## La2Sb2TeS (P4mm)
r2SCAN+rVV10 results
colour CIELAB (L*): 62
colour CIELAB (a*): 2
colour CIELAB (b*): -2
colour CIELAB (C*): 3

## Y2RuPd (P4/mmm)
r2SCAN results
colour CIELAB (L*): 75
colour CIELAB (a*): -2
colour CIELAB (b*): 2
colour CIELAB (C*): 3

## Hf2Cu2Ga (P4/mbm)
r2SCAN results
colour CIELAB (L*): 79
colour CIELAB (a*): 1
colour CIELAB (b*): 1
colour CIELAB (C*): 2

## La2Ni3PdSi4 (P-4m2)
r2SCAN results
colour CIELAB (L*): 73
colour CIELAB (a*): -2
colour CIELAB (b*): 3
colour CIELAB (C*): 4

## antiperovskite Ca3GeN
r2SCAN results
colour CIELAB (L*): 46
colour CIELAB (a*): -5
colour CIELAB (b*): -17
colour CIELAB (C*): 18

## SrIn3Sn (Cmcm)
r2SCAN results
colour CIELAB (L*): 83
colour CIELAB (a*): -1
colour CIELAB (b*): -2
colour CIELAB (C*): 2

## Y3Se2 (P-3m1)
r2SCAN+rVV10 results
colour CIELAB (L*): 79
colour CIELAB (a*): -5
colour CIELAB (b*): 31
colour CIELAB (C*): 31

## Ba2YAg3Bi4 (P-4m2)
r2SCAN+rVV10 results
colour CIELAB (L*): 69
colour CIELAB (a*): 3
colour CIELAB (b*): -6
colour CIELAB (C*): 7

## CaY2Sc (R3m)
r2SCAN results
colour CIELAB (L*): 80
colour CIELAB (a*): 0.00
colour CIELAB (b*): 2
colour CIELAB (C*): 2

## Rh2Sb (Pnma)
r2SCAN results
colour CIELAB (L*): 79
colour CIELAB (a*): -2
colour CIELAB (b*): 5
colour CIELAB (C*): 6

## Fe5As (Cmmm)
r2SCAN results
colour CIELAB (L*): 79
colour CIELAB (a*): 2
colour CIELAB (b*): 4
colour CIELAB (C*): 5

## La2Au4Sn3Ge (P-4m2)
r2SCAN results
colour CIELAB (L*): 79
colour CIELAB (a*): 0.00
colour CIELAB (b*): 0.00
colour CIELAB (C*): 1

## LaNi3Si2 (P63/mmc)
r2SCAN results
colour CIELAB (L*): 75
colour CIELAB (a*): 1
colour CIELAB (b*): 0.00
colour CIELAB (C*): 1

## Ta2AuC (R-3m)
r2SCAN results
colour CIELAB (L*): 77
colour CIELAB (a*): 1
colour CIELAB (b*): 7
colour CIELAB (C*): 7

## Ta4NbRu (Cmmm)
r2SCAN results
colour CIELAB (L*): 82
colour CIELAB (a*): -1
colour CIELAB (b*): -1
colour CIELAB (C*): 1

## Zn4Ga3 (Immm)
r2SCAN results
colour CIELAB (L*): 95
colour CIELAB (a*): 0.00
colour CIELAB (b*): -1
colour CIELAB (C*): 1

## Cu18Ga (R-3)
r2SCAN results
colour CIELAB (L*): 86
colour CIELAB (a*): 2
colour CIELAB (b*): 9
colour CIELAB (C*): 9

## HfCo5B2 (Immm)
r2SCAN results
colour CIELAB (L*): 80
colour CIELAB (a*): 0.00
colour CIELAB (b*): 0.00
colour CIELAB (C*): 0.00

## Rh2PdGa2 (P4/mbm)
r2SCAN results
colour CIELAB (L*): 83
colour CIELAB (a*): -3
colour CIELAB (b*): 10
colour CIELAB (C*): 11

## ZnAl5 (P4/mmm)
r2SCAN results
colour CIELAB (L*): 95
colour CIELAB (a*): -2
colour CIELAB (b*): -1
colour CIELAB (C*): 2

## Sr2Pt2Ag (C2/c)
r2SCAN results
colour CIELAB (L*): 72
colour CIELAB (a*): -1
colour CIELAB (b*): 2
colour CIELAB (C*): 2

## MgNi4Ag (F-43m)
r2SCAN results
colour CIELAB (L*): 81
colour CIELAB (a*): 3
colour CIELAB (b*): 5
colour CIELAB (C*): 5

## SrPdSi3 (I4mm)
r2SCAN results
colour CIELAB (L*): 73
colour CIELAB (a*): 2
colour CIELAB (b*): -3
colour CIELAB (C*): 4

## PdGaSn (F-43m)
r2SCAN results
colour CIELAB (L*): 83
colour CIELAB (a*): -1
colour CIELAB (b*): -9
colour CIELAB (C*): 9